| Compound | Symmetry | Method | Maximum-to-minimum directional resistivity ratio | Minimum eigenvalue of the electron-phonon resistivity tensor ρ_e-ph at 300 K [micro-ohm cm] | ρ(300 K) for 8 nm × 8 nm wire [micro-ohm cm] | Drude scattering time τ at 300 K [fs] | Unscreened plasma energy ħω_p calculated with the PBEsol functional [eV] | Phonon-limited electrical resistivity at 77 K from the Ziman formula [micro-ohm cm] |
|---|---|---|---|---|---|---|---|---|
| Hf₂CN | R3̄m | DFT (PBEsol) | 1.04 | 10.00 | 24.0 | 10.2 | 6.87 | 0.97 |